Crystal	System	Functional	Remark	log10 of the backward rate constant in s⁻¹, including ZPE correction, at 125 °C	log10 of the backward rate constant in s⁻¹, including ZPE correction, at 400 °C
O_3≡Si• defect near the SiO2/Si(001) interface (model 3)	3.6 Å into the amorphous SiO2 from interface 2, total charge 0, reaction: Si• + H2O → Si-OH + H	RPBE + transition-state theory with a kT/h prefactor	one path at one site in one model; the bonds that change differ from those named; the products have a lower arrangement; not checked against measurements	5.2	8.6